Formula & Symmetry & Theory & Result \\
\hline
manganese iron aluminum carbide (MnFe$_{2}$AlC) & C2/m, no. 12 & r2SCAN with spin–orbit coupling & orbital moment of Mn with magnetisation in the [1 0 −0.31] direction 0.018 μ_B; orbital moment of Fe with magnetisation in the [1 0 −0.31] direction 0.051 μ_B; orbital moment of Al with magnetisation in the [1 0 −0.31] direction -0.003 μ_B; Mn orbital magnetic moment (spin quantization axis along b) 0.014 μ_B; Fe orbital magnetic moment (spin quantization axis along b) 0.042 μ_B; Al orbital magnetic moment (spin quantization axis along b) 0.001 μ_B \\
Bi$_{2}$Cl$_{3}$FeO$_{7}$Se$_{2}$ & P2$_{1}$/m, no. 11 & r2SCAN with spin–orbit coupling & Fe orbital magnetic moment (spin quantization axis along b) 0.015 μ_B; orbital moment of Fe with magnetisation in the [0.84 0 1] direction 0.015 μ_B \\
CoRh4ZnGa2 & P4/mmm & r2SCAN with spin–orbit coupling & local orbital moment on Rh for spin quantisation along the c axis 0.016 μ_B; m$_{orb}$(Rh) for M ∥ a 0.010 μ_B \\
Fe2AuAl & I4/mmm & r2SCAN with spin–orbit coupling & local orbital moment on Fe for spin quantisation along the c axis 0.053 μ_B; local orbital moment on Au for spin quantisation along the c axis 0.016 μ_B; local orbital moment on Al for spin quantisation along the c axis -0.005 μ_B; Fe orbital moment for magnetization along [110] 0.063 μ_B; Au orbital moment for magnetization along [110] 0.030 μ_B; Al orbital moment for magnetization along [110] -0.009 μ_B \\
lanthanum iron palladium silicide (LaFePdSi$_{2}$) & I-4m2, no. 119 & r2SCAN with spin–orbit coupling & Fe orbital moment for magnetization along [1 −1 0] 0.078 μ_B; Fe orbital moment for magnetization along [110] 0.076 μ_B \\
MoO$_{8}$RbS$_{2}$ & P-3, no. 147 & r2SCAN with spin–orbit coupling & local orbital moment on Mo for spin quantisation along the c axis -0.065 μ_B; m$_{orb}$(Mo) for M ∥ a -0.070 μ_B \\
MnAu$_{4}$ intermetallic & C2/m, no. 12 & r2SCAN with spin–orbit coupling & orbital moment of Mn with magnetisation in the [−0.22 0 1] direction 0.003 μ_B; Mn orbital magnetic moment (spin quantization axis along b) 0.001 μ_B \\
HfCo$_{5}$ intermetallic & Cmmm, no. 65 & r2SCAN with spin–orbit coupling & m$_{orb}$(Hf) for M ∥ a -0.025 μ_B; local orbital moment on Hf for spin quantisation along the c axis -0.026 μ_B \\
Ti$_{4}$CoIr$_{3}$ intermetallic & I4/mmm, no. 139 & r2SCAN with spin–orbit coupling & Ti orbital moment for magnetization along [021] -0.003 μ_B; Co orbital moment for magnetization along [021] 0.049 μ_B \\
silver manganese chromium selenide (Ag$_{2}$MnCr$_{2}$Se$_{6}$) & C2/m, no. 12 & r2SCAN with spin–orbit coupling & orbital moment of Mn with magnetisation in the [0.13 0 1] direction 0.031 μ_B; orbital moment of Cr with magnetisation in the [0.13 0 1] direction 0.002 μ_B; orbital moment of Mn with magnetisation in the [1 0 −0.30] direction 0.024 μ_B; orbital moment of Cr with magnetisation in the [1 0 −0.30] direction -0.006 μ_B \\
CsFeS2 & Immm & r2SCAN with spin–orbit coupling & local orbital moment on Fe for spin quantisation along the c axis 0.033 μ_B; m$_{orb}$(Fe) for M ∥ a 0.035 μ_B \\
Sc2MnPdC & P4/mmm & r2SCAN with spin–orbit coupling & local orbital moment on Mn for spin quantisation along the c axis 0.006 μ_B; Mn orbital magnetic moment (spin quantization axis along b) -0.001 μ_B \\